Simulation summary

r2SCAN predicts that MnZr4(PO4)6 [R-3] (remark: the magnetic order is undecided) has a maximum magnetic moment on an individual atom of 4.37 μB, a saturation magnetic polarisation J_s of 0.12 T and an energy of the lowest non-ferromagnetic order relative to the ferromagnetic state of 0.0 meV per magnetic atom. r2SCAN gives Ag2ZrTe3 [C2/m] a theoretical density of 6.67 g/cm^3, an energy relative to competing phases of 2 meV/atom and an E_coh per atom of 3.62 eV atom⁻¹.